Relaxed structures from a DFT study of interstitial In near the interface of amorphous Al2O3 on amorphous InGaZn4O7

They can include metastable forms and reference structures, such as a clean host or a free molecule. Learned potentials proposed many of the starting structures, and made any amorphous part.

A periodic cell (Al52Ga11In12O155Zn44, charge +3), relaxed in r2SCAN:
274
Lattice="11 0 0 0 11 0 0 0 25.5228" pbc="T T T"
O 2.229 0.371 0.013
Al 3.682 1.382 0.087
Zn 3.65 4.402 0.078
O 5.611 3.949 0.208
O 8.635 7.762 0.2
Zn 0.624 1.373 0.3
Al 10.758 4.609 0.383
Zn 10.582 7.919 0.438
Zn 5.154 8.666 0.424
Ga 6.698 0.512 0.538
Zn 2.292 7.046 0.469
O 7.047 9.739 0.613
In 7.644 5.821 0.697
O 3.275 8.906 0.824
Zn 8.662 2.33 1.447
O 3.043 5.609 1.437
O 6.076 7.2 1.434
O 3.988 1.93 1.732
O 10.453 1.579 1.87
O 6.914 1.386 2.144
O 7.807 4 2.091
O 0.936 7.624 2.073
O 10.893 4.505 2.172
In 7.793 8.454 2.151
In 5.751 3.208 2.306
Zn 4.526 6.522 2.378
Zn 1.407 5.707 2.594
O 8.766 6.613 2.584
Zn 2.413 8.933 2.672
Zn 10.74 10.909 2.824
O 9.576 9.368 2.984
O 1.7 10.709 3.043
Ga 3.082 0.974 3.065
Zn 0.36 2.804 3.195
O 4.919 4.884 3.333
Zn 10.524 7.676 3.494
O 3.839 7.899 3.618
In 8.972 4.834 3.669
O 6.986 9.57 3.684
Zn 6.362 0.586 3.832
O 2.182 2.444 3.825
O 4.444 10.971 3.785
O 5.454 2.486 4.429
Zn 5.269 8.983 4.444
O 1.971 5.473 4.458
In 3.455 3.864 4.645
Ga 8.69 10.011 4.633
O 10.217 3.384 4.733
O 10.314 0.173 4.811
Zn 5.757 5.797 4.839
O 0.986 8.392 4.791
O 9.977 6.341 5.065
Zn 2.653 7.289 5.066
Zn 1.084 10.352 5.196
O 7.578 5.039 5.289
O 7.687 0.431 5.361
Zn 4.388 0.639 5.639
O 6.381 7.419 5.584
In 0.388 4.863 5.761
Zn 9.433 1.602 5.874
Ga 8.152 6.883 5.938
O 8.948 8.663 5.873
O 2.523 0.338 6.121
O 4.658 4.693 6.08
In 6.46 3.281 6.168
O 5.003 9.785 6.215
In 10.825 7.994 6.538
O 1.834 3.624 6.667
O 3.292 7.71 6.827
Zn 1.516 1.702 6.9
Zn 6.656 10.762 6.887
O 5.464 1.458 7.092
O 8.195 2.475 7.118
Zn 5.393 8.144 7.232
Zn 2.97 9.646 7.255
O 0.875 9.556 7.353
O 0.546 6.214 7.463
O 10.733 1.526 7.55
O 8.663 6.844 7.774
Zn 4.636 5.108 7.954
O 6.189 4.003 8.227
Zn 2.336 6.848 8.214
O 6.766 9.553 8.389
Zn 4.192 1.195 8.531
Zn 9.672 2.877 8.466
Ga 1.921 3.85 8.517
O 5.543 6.742 8.54
Zn 0.069 10.853 8.5
Zn 6.902 2.254 8.695
Zn 7.234 5.621 8.776
O 2.578 2.174 8.932
Zn 10.162 5.755 8.903
O 3.855 10.303 8.889
O 3.064 5.156 9.104
In 8.33 8.447 9.207
O 8.731 4.455 9.253
O 0.339 4.034 9.403
O 9.556 10.12 9.611
O 2.171 7.786 9.842
O 5.644 1.325 9.942
O 8.525 1.992 10.031
Zn 5.651 10.177 9.976
O 1.173 0.001 10.156
O 10.198 7.142 10.327
Zn 5.475 7.263 10.388
O 7.443 7.04 10.477
In 2.82 9.615 10.601
Ga 8.508 0.296 10.678
Ga 8.308 3.668 10.921
In 2.112 1.719 10.966
Ga 0.885 7.285 11.001
Zn 3.405 5.094 11.07
O 4.696 8.834 11.213
O 7.204 10.175 11.196
O 6.523 3.811 11.335
Zn 10.855 10.127 11.256
Ga 5.325 2.397 11.375
Zn 0.282 4.323 11.356
O 3.653 3.2 11.616
O 3.335 0.266 11.841
O 9.477 4.823 11.787
Zn 8.807 6.824 11.85
O 1.592 5.754 11.915
O 4.782 6.133 11.916
O 0.572 2.549 12.132
O 0.905 8.781 12.068
O 9.585 0.215 12.209
Zn 6.217 5.187 12.712
Zn 4.697 7.871 12.947
O 8.375 2.629 12.997
Zn 7.606 9.701 12.984
O 5.512 1.513 13.095
Ga 10.053 1.793 13.068
Al 3.959 0.526 13.438
O 8.914 8.281 13.387
O 7.788 5.979 13.549
Zn 9.047 4.593 13.677
Al 1.942 6.101 13.689
Zn 10.826 8.559 13.699
O 2.98 7.522 13.841
Zn 4.098 3.322 13.97
Ga 6.926 2.267 14.113
Zn 1.386 2.721 14.117
O 6.246 8.375 14.081
O 3.015 1.723 14.222
O 5.993 3.975 14.309
O 2.544 4.547 14.319
O 0.373 6.727 14.276
O 10.516 3.736 14.354
O 4.115 10.011 14.395
O 10.98 1.239 14.507
Al 7.691 7.403 14.642
O 7.108 10.732 14.597
O 1.145 9.596 14.831
Al 2.768 8.885 14.934
Al 5.716 9.786 15.252
Al 0.259 10.931 15.575
O 7.703 1.903 15.758
O 9.594 10.265 15.935
Al 8.073 0.191 15.993
Al 5.804 4.81 15.982
O 6.804 6.465 16.031
Al 0.087 6.725 15.991
O 9.083 7.488 16.036
Al 10.576 3.569 16.053
O 4.23 5.692 16.113
O 4.398 3.268 16.162
Al 2.87 4.425 16.212
O 1.366 3.242 16.313
O 1.634 5.929 16.536
O 5.237 0.211 16.608
O 10.114 5.295 16.615
O 3.107 8.36 16.591
O 6.419 8.999 16.699
O 7.399 4.282 16.854
Al 8.316 5.828 16.939
Al 9.665 8.885 17.046
O 0.835 0.482 17.07
Al 4.743 1.851 17.143
O 0.286 8.165 17.137
O 9.706 2.716 17.264
Al 7.874 2.627 17.454
Al 3.468 6.526 17.498
Al 1.524 1.955 17.574
O 7.712 0.107 17.751
Al 6.391 7.563 17.788
Al 1.889 8.7 17.848
O 3.207 1.598 18.029
Al 6.061 10.338 17.998
O 6.132 2.457 18.122
O 2.942 4.678 18.188
In 0.675 5.104 18.272
O 5.06 6.553 18.434
O 7.825 6.647 18.436
O 2.399 7.258 18.731
O 9.436 9.496 18.682
O 0.838 2.984 18.853
O 2.262 10.077 18.856
O 5.922 8.873 19.054
O 8.525 2.025 19.219
O 9.641 4.674 19.235
Al 8.869 0.22 19.254
Al 3.381 0.381 19.296
Al 10.053 2.935 19.259
O 5.144 0.236 19.388
Al 6.044 3.086 19.75
Al 2.932 4.28 19.951
O 6.704 4.729 19.999
Al 8.398 5.668 20.024
Al 5.426 5.964 20.079
Al 10.006 8.662 20.106
O 10.648 0.344 20.18
O 4.259 3.111 20.188
O 1.22 5.434 20.201
O 0.744 8.539 20.214
O 9.34 7.136 20.412
Al 1.175 10.288 20.398
Al 2.057 7.208 20.461
Al 5.102 8.665 20.611
O 7.793 10.761 20.602
O 3.825 5.636 20.718
O 2.457 0.521 20.793
Al 6.178 0.351 20.942
O 10.571 2.934 21.046
O 3.376 8.406 21.04
O 6.192 2.092 21.206
O 5.982 7.214 21.193
Al 0.583 4.302 21.442
O 9.592 9.254 21.711
O 5.362 9.986 21.703
Al 10.846 1.33 21.791
O 2.318 3.858 21.798
Al 4.58 2.628 21.91
O 8.567 5.568 21.982
O 1.971 6.711 22.185
Al 9.114 7.316 22.188
O 0.859 10.365 22.344
Al 8.432 10.486 22.3
Al 2.441 0.421 22.597
O 9.298 1.102 22.584
Al 3.433 5.378 22.552
O 4.116 1.147 22.721
Al 3.109 8.101 22.843
O 4.847 4.109 22.856
O 6.89 0.337 23.036
O 1.214 1.762 22.965
O 10.918 4.79 23.004
O 7.731 7.978 23.025
Al 6.093 7.248 23.11
O 4.339 6.852 23.197
O 10.555 7.53 23.243
O 7.646 3.408 23.414
Al 9.048 4.607 23.352
Al 10.652 9.371 23.399
Al 5.144 10.577 23.432
O 3.266 9.908 23.489
Al 7.968 1.685 23.583
Al 0.923 6.382 23.679
Al 1.729 3.307 23.837
O 2.372 5.059 24.029
O 9.013 9.97 23.967
Al 6.159 4.253 24.058
O 5.814 8.884 24.117
O 6.678 5.907 24.206
O 2.052 7.883 24.283
Al 7.769 8.898 24.607
O 3.166 2.757 24.721
O 5.093 0.426 25.116
O 9.161 4.748 25.14
O 0.372 9.556 25.081
Al 2.183 9.617 25.058
O 0.53 3.197 25.195
O 8.054 1.506 25.308
O 0.435 6.159 25.427

A periodic cell (Al52Ga11In12O155Zn44, charge +1), relaxed in r2SCAN:
274
Lattice="11 0 0 0 11 0 0 0 25.5228" pbc="T T T"
O 2.193 0.335 0.033
Al 3.641 1.355 0.098
Zn 3.607 4.414 0.088
Zn 0.571 1.349 0.238
O 5.566 3.931 0.192
O 8.563 7.743 0.182
Al 10.691 4.594 0.363
Zn 2.229 6.988 0.416
Zn 5.094 8.642 0.406
Ga 6.662 0.501 0.528
Zn 10.513 7.905 0.464
O 6.997 9.725 0.601
In 7.567 5.798 0.682
O 3.213 8.854 0.811
Zn 8.634 2.307 1.45
O 6.02 7.191 1.436
O 2.998 5.612 1.458
O 3.979 1.886 1.744
O 10.435 1.563 1.856
O 6.891 1.368 2.135
O 7.775 3.984 2.089
O 0.88 7.606 2.083
In 7.752 8.444 2.142
O 10.853 4.489 2.154
In 5.719 3.196 2.309
Zn 4.476 6.52 2.403
Zn 1.359 5.7 2.604
O 8.716 6.603 2.575
Zn 2.368 8.902 2.665
Zn 10.737 10.9 2.826
O 9.549 9.366 2.965
Ga 3.062 0.956 3.084
O 1.687 10.687 3.054
Zn 0.346 2.792 3.181
O 4.886 4.878 3.345
Zn 10.492 7.682 3.53
O 3.806 7.905 3.637
In 8.957 4.827 3.661
O 6.963 9.571 3.679
Zn 6.343 0.602 3.849
O 2.171 2.444 3.818
O 4.431 10.969 3.812
O 5.485 2.494 4.416
O 1.951 5.47 4.463
Zn 5.256 8.972 4.458
Ga 8.67 10.011 4.622
O 10.216 3.377 4.723
In 3.429 3.859 4.687
O 10.3 0.165 4.809
O 0.951 8.374 4.821
Zn 5.749 5.769 4.856
O 9.967 6.315 5.061
Zn 2.625 7.292 5.095
Zn 1.047 10.329 5.249
O 7.575 5.026 5.292
O 7.684 0.434 5.363
O 6.374 7.4 5.589
Zn 4.368 0.604 5.669
In 0.379 4.844 5.78
O 8.943 8.644 5.831
Zn 9.458 1.596 5.904
Ga 8.144 6.868 5.952
O 2.507 0.308 6.138
O 4.662 4.67 6.108
In 6.477 3.254 6.187
O 5.022 9.771 6.229
In 10.79 7.963 6.587
O 1.866 3.625 6.658
O 3.293 7.707 6.847
Zn 6.665 10.779 6.907
Zn 1.573 1.692 6.988
O 5.464 1.458 7.06
O 8.236 2.489 7.139
Zn 5.418 8.15 7.26
Zn 2.965 9.635 7.299
O 0.855 9.544 7.355
O 0.57 6.193 7.473
O 10.759 1.531 7.562
O 8.735 6.875 7.774
Zn 4.686 5.114 7.99
O 6.25 4.023 8.221
Zn 2.358 6.832 8.249
O 6.793 9.557 8.391
Zn 9.734 2.897 8.525
Ga 1.99 3.873 8.518
Zn 0.089 10.855 8.523
Zn 4.271 1.195 8.56
O 5.603 6.744 8.552
Zn 7.014 2.335 8.775
O 2.622 2.166 8.87
Zn 7.299 5.609 8.865
O 3.894 10.302 8.9
Zn 10.214 5.756 8.982
O 3.122 5.162 9.146
In 8.373 8.485 9.226
O 0.405 4.039 9.398
O 8.791 4.461 9.36
O 9.597 10.143 9.627
O 5.724 1.35 9.935
O 2.21 7.768 9.872
O 8.606 2.015 10.05
Zn 5.698 10.185 10.008
O 1.244 10.998 10.136
Zn 5.519 7.249 10.409
O 10.276 7.175 10.361
O 7.5 7.06 10.468
In 2.864 9.595 10.631
Ga 8.582 0.333 10.73
In 2.197 1.716 10.934
Ga 8.428 3.641 11.108
Ga 0.961 7.271 11.093
Zn 3.425 5.117 11.211
O 4.749 8.825 11.221
O 7.265 10.197 11.197
O 6.601 3.863 11.3
Zn 10.937 10.184 11.302
Ga 5.419 2.438 11.376
Zn 0.408 4.337 11.375
O 3.724 3.189 11.536
O 3.441 0.276 11.802
Zn 8.861 6.878 11.847
O 9.621 4.862 11.854
O 4.898 6.123 11.946
O 1.651 5.77 12.021
O 0.671 2.545 12.067
O 0.998 8.825 12.07
O 9.675 0.259 12.225
Zn 6.396 5.217 12.731
O 8.398 2.522 12.847
Zn 4.733 7.837 12.975
Zn 7.67 9.763 13
O 5.614 1.546 13.086
Ga 10.141 1.897 13.105
Al 4.073 0.524 13.4
O 8.983 8.372 13.385
O 7.945 6.055 13.535
Zn 10.89 8.62 13.706
Zn 9.701 5.21 13.812
O 2.985 7.54 13.827
Zn 4.234 3.282 13.986
Al 1.96 6.096 13.992
Ga 7.069 2.332 14.106
Zn 1.508 2.65 14.1
O 6.301 8.407 14.054
O 3.149 1.684 14.241
O 2.659 4.447 14.206
O 0.2 6.689 14.198
O 10.548 3.554 14.262
O 6.115 3.987 14.287
O 4.186 10.005 14.343
O 0.164 1.145 14.381
Al 7.737 7.457 14.639
O 7.151 10.746 14.627
O 1.238 9.639 14.77
Al 2.832 8.913 14.906
Al 5.749 9.787 15.241
Al 0.336 10.939 15.561
O 7.843 1.943 15.788
O 9.65 10.351 15.933
Al 8.108 0.216 16.014
Al 10.671 3.662 15.998
Al 5.846 4.805 15.951
O 4.312 5.723 15.983
O 1.789 6.041 15.983
O 6.832 6.451 15.962
O 4.51 3.28 16.127
Al 2.91 4.455 16.114
O 9.886 5.297 16.076
Al 0.115 6.702 16.051
O 9.01 7.618 16.088
O 1.433 3.266 16.236
O 5.289 0.212 16.561
O 3.202 8.41 16.564
O 6.297 8.944 16.702
O 7.371 4.291 16.911
Al 8.289 5.847 16.863
O 0.395 8.359 16.915
Al 9.73 8.948 17.01
O 0.844 0.555 17.058
Al 4.808 1.84 17.085
O 9.857 2.922 17.315
Al 3.467 6.532 17.363
Al 1.583 2.017 17.51
Al 7.969 2.701 17.502
O 7.707 10.989 17.741
Al 6.371 7.546 17.806
Al 1.94 8.713 17.775
O 3.257 1.572 17.937
O 3.004 4.774 17.922
Al 6.04 10.295 17.973
O 6.162 2.413 18.154
O 4.996 6.596 18.404
O 7.758 6.57 18.44
O 2.385 7.247 18.64
In 10.801 5.986 18.688
O 9.469 9.446 18.679
O 2.23 10.061 18.84
O 1.107 2.964 18.936
O 8.711 1.916 19.094
O 5.981 8.862 19.092
Al 8.88 0.153 19.233
Al 10.197 2.946 19.198
O 5.081 0.182 19.344
Al 3.323 0.392 19.257
O 9.365 4.521 19.424
Al 2.558 4.156 19.483
Al 5.767 3.106 19.703
O 6.462 4.715 20.017
Al 5.198 5.956 20.045
O 3.97 3.123 20.096
Al 8.149 5.606 20.083
Al 10.002 8.607 20.108
O 10.645 0.217 20.229
O 1.161 5.269 20.174
O 0.735 8.43 20.221
Al 2.167 7.044 20.4
O 9.321 7.045 20.393
Al 1.18 10.181 20.397
O 3.575 5.611 20.621
Al 5.08 8.671 20.598
O 7.744 10.807 20.584
O 2.431 0.454 20.802
Al 6.103 0.376 20.883
O 10.641 2.845 21.008
O 3.35 8.371 21.018
O 5.93 2.103 21.145
O 5.872 7.162 21.173
Al 0.591 4.217 21.491
O 9.489 9.192 21.683
O 5.314 10.007 21.686
Al 10.816 1.259 21.777
Al 4.277 2.658 21.856
O 8.383 5.59 22.003
O 2.252 3.741 22.067
O 1.887 6.668 22.166
Al 9.028 7.31 22.176
Al 8.369 10.48 22.27
O 0.844 10.231 22.359
Al 3.312 5.34 22.538
Al 2.376 0.351 22.609
O 9.256 1.083 22.571
O 3.998 1.158 22.76
O 4.748 4.107 22.813
Al 3.022 8.076 22.812
O 6.837 0.351 23.023
O 1.128 1.637 23.038
O 10.795 4.805 22.959
O 7.636 7.962 23.004
Al 6.003 7.214 23.09
O 4.248 6.825 23.174
O 10.459 7.504 23.247
Al 8.953 4.614 23.334
O 7.575 3.388 23.389
Al 10.596 9.329 23.41
Al 5.085 10.591 23.412
O 3.23 9.871 23.492
Al 7.929 1.672 23.576
Al 0.835 6.365 23.663
Al 1.707 3.265 23.84
O 8.948 9.943 23.939
Al 6.067 4.224 24.011
O 2.299 5.092 24.101
O 5.747 8.872 24.107
O 6.58 5.883 24.2
O 1.959 7.878 24.255
Al 7.693 8.878 24.584
O 3.105 2.753 24.788
O 5.056 0.416 25.11
O 9.087 4.736 25.126
O 0.302 9.544 25.101
Al 2.123 9.587 25.055
O 0.453 3.185 25.16
O 8.027 1.491 25.301
O 0.345 6.159 25.422

A periodic cell (Al52Ga11In12O155Zn44, charge +2, net moment 1 μB), relaxed in r2SCAN:
274
Lattice="11 0 0 0 11 0 0 0 25.5228" pbc="T T T"
O 2.193 0.337 0.018
Al 3.646 1.352 0.098
Zn 3.612 4.408 0.099
O 5.574 3.937 0.191
O 8.567 7.735 0.182
Zn 0.577 1.351 0.257
Al 10.694 4.591 0.364
Zn 2.227 6.992 0.428
Zn 5.097 8.641 0.412
Ga 6.662 0.495 0.529
Zn 10.514 7.897 0.478
O 6.997 9.718 0.602
In 7.569 5.788 0.687
O 3.216 8.855 0.811
Zn 8.633 2.301 1.448
O 6.023 7.183 1.43
O 2.998 5.609 1.458
O 3.979 1.885 1.741
O 10.432 1.559 1.859
O 6.891 1.363 2.134
O 7.777 3.978 2.089
O 0.883 7.601 2.081
In 7.752 8.436 2.145
O 10.853 4.485 2.155
In 5.722 3.191 2.312
Zn 4.479 6.515 2.401
Zn 1.361 5.692 2.607
O 8.719 6.595 2.573
Zn 2.37 8.901 2.67
Zn 10.731 10.895 2.828
O 9.549 9.357 2.97
O 1.685 10.687 3.048
Ga 3.062 0.954 3.083
Zn 0.344 2.789 3.186
O 4.89 4.874 3.342
Zn 10.496 7.677 3.529
O 3.807 7.899 3.634
In 8.958 4.822 3.662
O 6.964 9.562 3.681
Zn 6.345 0.59 3.844
O 2.17 2.441 3.818
O 4.43 10.963 3.806
O 5.472 2.485 4.421
O 1.95 5.466 4.465
Zn 5.251 8.973 4.455
Ga 8.67 10.003 4.627
O 10.215 3.375 4.728
In 3.431 3.857 4.68
O 10.3 0.159 4.811
O 0.961 8.377 4.815
Zn 5.75 5.772 4.851
O 9.967 6.318 5.063
Zn 2.631 7.284 5.094
Zn 1.054 10.334 5.238
O 7.573 5.024 5.29
O 7.681 0.428 5.361
O 6.375 7.4 5.589
Zn 4.37 0.615 5.659
In 0.378 4.844 5.781
O 8.943 8.644 5.848
Zn 9.449 1.592 5.896
Ga 8.146 6.865 5.949
O 2.509 0.317 6.135
O 4.659 4.673 6.103
In 6.47 3.258 6.183
O 5.007 9.77 6.227
In 10.801 7.968 6.576
O 1.861 3.623 6.666
O 3.291 7.699 6.85
Zn 6.655 10.774 6.899
Zn 1.559 1.695 6.971
O 5.461 1.457 7.068
O 8.225 2.482 7.133
Zn 5.41 8.141 7.25
Zn 2.974 9.636 7.282
O 0.865 9.542 7.361
O 0.563 6.196 7.478
O 10.752 1.529 7.561
O 8.716 6.858 7.777
Zn 4.674 5.114 7.982
O 6.234 4.014 8.223
Zn 2.349 6.839 8.254
O 6.782 9.557 8.386
Zn 9.715 2.891 8.508
Ga 1.981 3.868 8.522
Zn 0.088 10.854 8.517
Zn 4.248 1.199 8.553
O 5.593 6.741 8.552
Zn 6.99 2.312 8.756
Zn 7.285 5.603 8.846
O 2.612 2.169 8.903
O 3.888 10.304 8.896
Zn 10.202 5.754 8.971
O 3.112 5.161 9.15
In 8.36 8.476 9.201
O 8.78 4.454 9.342
O 0.396 4.032 9.404
O 9.59 10.129 9.624
O 5.704 1.343 9.935
O 2.21 7.769 9.885
O 8.591 2.003 10.043
Zn 5.687 10.185 9.993
O 1.229 0.005 10.147
O 10.273 7.166 10.364
Zn 5.508 7.258 10.403
O 7.488 7.063 10.467
In 2.859 9.608 10.618
Ga 8.573 0.321 10.723
In 2.172 1.722 10.961
Ga 8.412 3.633 11.075
Ga 0.957 7.269 11.094
Zn 3.428 5.113 11.186
O 4.737 8.83 11.226
O 7.247 10.2 11.193
O 6.591 3.847 11.307
Zn 10.916 10.154 11.274
Ga 5.406 2.424 11.374
Zn 0.401 4.338 11.358
O 3.717 3.189 11.582
O 3.415 0.276 11.819
O 9.605 4.857 11.819
Zn 8.848 6.888 11.831
O 4.886 6.124 11.943
O 1.648 5.763 12.024
O 0.654 2.569 12.129
O 0.969 8.814 12.089
O 9.672 0.247 12.22
Zn 6.381 5.213 12.717
O 8.411 2.547 12.861
Zn 4.699 7.834 12.966
Zn 7.619 9.741 12.986
O 5.601 1.54 13.094
Ga 10.121 1.869 13.101
Al 4.055 0.518 13.414
O 8.943 8.355 13.381
O 7.936 6.03 13.558
Zn 9.648 5.155 13.739
Zn 10.841 8.611 13.686
O 2.954 7.532 13.834
Zn 4.214 3.273 13.937
Al 1.951 6.07 13.956
Ga 7.059 2.341 14.097
Zn 1.485 2.658 14.134
O 6.267 8.383 14.062
O 2.643 4.434 14.217
O 0.163 6.642 14.178
O 3.128 1.676 14.257
O 6.099 3.989 14.275
O 0.125 1.177 14.419
O 10.501 3.64 14.395
O 4.155 9.995 14.362
Al 7.71 7.444 14.638
O 7.133 10.72 14.62
O 1.173 9.579 14.832
Al 2.804 8.899 14.919
Al 5.732 9.775 15.247
Al 0.305 10.938 15.567
O 7.816 1.927 15.773
Al 5.844 4.792 15.939
O 9.63 10.321 15.932
Al 8.088 0.206 15.999
O 4.311 5.713 15.982
O 1.79 6.042 15.991
O 6.82 6.45 15.991
Al 0.153 6.729 15.973
O 4.512 3.272 16.118
Al 10.708 3.696 16.11
Al 2.929 4.429 16.111
O 9.015 7.571 16.059
O 1.454 3.24 16.26
O 10.081 5.368 16.532
O 5.281 0.197 16.567
O 3.164 8.393 16.583
O 6.332 8.95 16.704
O 7.417 4.281 16.874
Al 8.284 5.851 16.891
O 0.332 8.24 17.018
Al 9.683 8.922 17.009
O 0.851 0.508 17.068
Al 4.803 1.832 17.075
O 9.851 2.842 17.324
Al 3.447 6.516 17.354
Al 1.587 1.975 17.519
Al 7.96 2.669 17.491
O 7.705 0.028 17.739
Al 6.357 7.546 17.802
Al 1.917 8.696 17.809
O 3.262 1.555 17.944
O 3 4.76 17.919
Al 6.048 10.303 17.983
O 6.157 2.423 18.133
O 4.978 6.6 18.404
O 7.766 6.583 18.452
O 2.329 7.197 18.641
O 9.428 9.445 18.669
In 10.787 6.046 18.833
O 1.102 2.946 18.93
O 2.249 10.046 18.851
O 8.673 1.945 19.136
O 5.978 8.86 19.085
Al 8.862 0.173 19.236
Al 10.191 2.931 19.201
Al 3.342 0.382 19.269
O 5.099 0.188 19.358
O 9.395 4.557 19.381
Al 2.564 4.126 19.474
Al 5.777 3.092 19.696
O 6.471 4.71 19.997
Al 5.198 5.947 20.041
O 3.979 3.116 20.09
Al 8.137 5.604 20.09
Al 9.996 8.662 20.113
O 10.631 0.202 20.213
O 1.164 5.24 20.174
O 0.728 8.44 20.202
Al 2.209 7.03 20.415
O 9.364 7.053 20.369
Al 1.185 10.187 20.398
O 3.576 5.606 20.616
Al 5.095 8.664 20.6
O 7.742 10.797 20.587
O 2.428 0.458 20.8
Al 6.11 0.378 20.915
O 10.633 2.833 21.002
O 3.362 8.362 21.011
O 5.94 2.11 21.147
O 5.888 7.15 21.163
Al 0.6 4.186 21.507
O 9.477 9.187 21.691
O 5.315 9.995 21.691
Al 10.816 1.242 21.784
Al 4.285 2.657 21.856
O 8.403 5.597 21.975
O 2.265 3.733 22.06
O 1.891 6.664 22.162
Al 9.044 7.319 22.174
Al 8.363 10.477 22.279
O 0.823 10.252 22.351
Al 3.321 5.332 22.545
Al 2.377 0.358 22.613
O 9.254 1.076 22.57
O 4.005 1.153 22.75
O 4.756 4.109 22.807
Al 3.031 8.073 22.817
O 6.832 0.357 23.006
O 1.131 1.647 23.032
O 10.794 4.803 22.952
O 7.643 7.957 23
Al 6.012 7.208 23.09
O 4.256 6.82 23.164
O 10.471 7.506 23.24
Al 8.949 4.623 23.333
O 7.58 3.392 23.374
Al 10.596 9.332 23.426
Al 5.083 10.58 23.417
O 3.224 9.869 23.483
Al 7.928 1.677 23.571
Al 0.843 6.362 23.666
Al 1.718 3.261 23.851
O 8.944 9.941 23.944
Al 6.072 4.221 24.011
O 2.302 5.086 24.095
O 5.75 8.864 24.105
O 6.601 5.875 24.184
O 1.967 7.872 24.255
Al 7.695 8.868 24.59
O 3.125 2.752 24.78
O 5.056 0.407 25.107
O 9.09 4.733 25.122
O 0.306 9.537 25.104
Al 2.126 9.584 25.058
O 0.465 3.183 25.166
O 8.017 1.492 25.294
O 0.348 6.155 25.42
